{"formula": "O1-nickel dioxide", "sg": "P-3m1, #164", "case": "ruthenium-on-nickel substitution, 1-in-9 replacement", "xc": "TASK", "total spin magnetic moment of the cell [μ_B]": 2, "highest spin magnetic moment among all atomic sites [μ_B]": 1.791}
{"formula": "RbSO2H", "sg": "C2/m", "case": "neutral Rb vacancy (10-fold site), 40-atom cell", "xc": "DFT-r2SCAN", "total spin magnetic moment of the cell [μ_B]": 1, "highest spin magnetic moment among all atomic sites [μ_B]": 0.295}